First-principles data

C54-TiSi2(111), Si-terminated: cyclo[CH2CH2CH2CH2CH2CH2]* → cyclo[CH2CH2CH2CH2CH2CH]* + H* was studied in RPBE//rev-vdW-DF2 (remark: the reactant is unbound in this method, so this means little), where its activation energy (Ea) relative to the adsorbed reactant state equals 1.71 eV.
An O atom (in a molecule with no bond to the surface; bonded to H and C; accepting an H bond from O, donating an H bond to O) of intact adsorbed MeOH on OH- and H-passivated Si(100)-2×1 (one of each per dimer, OH lining one side of the row and H the other) (areal coverage of 0.85 per square nanometer) was studied in r2SCAN on r2SCAN+rVV10 geometries, where its ground-state partial charge on O from Bader analysis equals -1.24 e, its net Bader charge of the core-ionized oxygen atom, core-hole charge included equals -0.91 e and its Bader electrons gained by the adsorbate upon core-hole creation (overestimates the charge transfer) equals 0.14.
Within DD-RSH-CAM, N_C in diamond (C) (remark: this method missed its lab check) is found to have a max. stable charge state q of 1 e and a lowest stable net charge of -1 e.
gaseous MoO2ClBr⁺ (doublet, cation of: bromochlorodioxomolybdenum) was studied in ωB97X-D3(BJ), where its maximum Br-Mo-O angle equals 108 °, its angle between the Mo–Cl and Mo–O bonds equals 113 ° and its angle O-Mo-O equals 107 °.